Computed values

Formula  System  Theory  Remark  Stable charge state at the VBM of amorphous InGaZnO4 [e]  Defect charge state with the Fermi level at the conduction band edge of amorphous InGaZnO4 [e]
O-deficient site (V_O) with 2 H added, close to the a-SiO2/a-InGaZnO4 interface  2.2 Å into the amorphous InGaZnO4 from interface 2  HISS  one site in one model; shallow levels aren't counted; the passivant doesn't stay bonded at the defect; a nearby site is lower; a lower state of another sort isn't counted; includes a wider rearrangement of the stack  4  2